Calculated properties

At the HSE level, orthorhombic Cd₂CaO₃ [Cmmm, No. 65] shows a computed lowest direct band-gap energy E_dir of 2.023 eV.

According to HSE06@PBE, rhombohedral calcium nitride chloride (Ca₂NCl) [R3̄m, No. 166] (+4.5% [11̄00]/[112̄0] shear strain) has a computed lowest direct band-gap energy E_dir of 3.604 eV.